formula & space group & theory & remark & magnetization M [μB/atom] \\
\hline
tetragonal MnPd$_{5}$As & P4/mmm & DFT (r2SCAN) & - & 0.66 \\
monoclinic SrYO$_{2}$ & C2/m & DFT (r2SCAN) & the magnetic order is undecided & 0.01 \\
Y2Si5 & C2/m & DFT (r2SCAN) & - & 0.00 \\
tetragonal CoBeSi & P4/nmm & DFT (r2SCAN) & the magnetic order is undecided & 0.09 \\
trigonal MnTe & P-3m1 & r²SCAN+rVV10 & - & 0.00 \\
triclinic BaTi$_{2}$O$_{4}$ & P-1 & r²SCAN+U & - & 0.00 \\
tetragonal HfTiMnC & P4/mmm & DFT (r2SCAN) & - & 0.00 \\
zinc-blende BP & F-43m & DFT (r2SCAN) & - & 0.00 \\
Mo2Si2O7 & C2/m & r²SCANh & - & 0.00 \\
triclinic (C$_{2}$H$_{5}$ON)(As$_{4}$O$_{6}$) & P-1 & HSE06+D3 & - & 0.00 \\
tetragonal LiFe$_{2}$N$_{2}$ & P-4m2 & DFT (r2SCAN) & - & 0.00 \\
orthorhombic CaAgSi & Imm2 & DFT (r2SCAN) & - & 0.00 \\
triclinic HgSiSF$_{6}$ & P-1 & DFT (r2SCAN) & - & 0.00 \\
rhombohedral Sr$_{2}$C$_{2}$S & R-3m & r²SCAN+rVV10 & - & 0.00 \\
orthorhombic Nb$_{8}$Ge & Fmmm & DFT (r2SCAN) & - & 0.00 \\
orthorhombic Ni$_{2}$Sb$_{2}$Se$_{5}$ & Cmc2$_{1}$ & r²SCAN+rVV10 & - & 0.00 \\
rhombohedral HfSnSe$_{3}$ & R3m & rev-vdW-DF2 & - & 0.00 \\
trigonal InSi & P-3m1 & DFT (r2SCAN) & - & 0.00 \\
monoclinic Cd$_{2}$Sc$_{2}$O$_{5}$ & C2/m & DFT (r2SCAN) & - & 0.00 \\
triclinic Mo$_{2}$S$_{5}$ & P1 & r²SCAN+rVV10 & - & 0.00 \\
Dy2MoO5 & P4/m & DFT (r2SCAN) & 4f moments left out & 0.00 \\
triclinic La$_{2}$ZnNiS$_{6}$ & P1 & r²SCAN+rVV10 & - & 0.02 \\
triclinic Cu$_{2}$MoO$_{5}$ & P-1 & DFT (r2SCAN) & - & 0.00 \\
V4CrRh & P4/nmm & DFT (r2SCAN) & - & 0.10 \\